Simulation summary

- RuCo7 (P4/mmm): DFT (LDA) (remark: doubtful: it includes the strain energy of another functional's geometry) formation energy from the elements 0.09 eV/atom
- rhombohedral LaScB₂Te₆ (R3̄): DFT (r2SCAN) formation energy from the elements -0.55 eV/atom
- Sr3Zr2HfO9 (P4/mmm): DFT (r2SCAN) formation energy from the elements -3.64 eV/atom
- Pb5S3Te2 (I4/mmm): rev-vdW-DF2 formation energy from the elements -0.55 eV/atom
- trigonal W₃VS₅Se₃ (P3m1): optB88-vdW (remark: doubtful: it includes the strain energy of another functional's geometry) formation energy from the elements -0.87 eV/atom
- rhombohedral GeSb₂S₂Te₂ (R3m): rev-vdW-DF2 formation energy from the elements -0.05 eV/atom
- monoclinic ordered In₀.₅Ga₀.₅AlO₃ (Cm): DFT-PBE (remark: doubtful: it includes the strain energy of another functional's geometry) formation energy from the elements -2.18 eV/atom
- cubic NbCr₃Ni₂C (Fd3̄m): DFT-PBE formation energy from the elements 0.04 eV/atom